Ga4B2N3Sb3 [Cm] | r2SCAN | mean distance from the B site to its first shell of neighbours 1.528 Å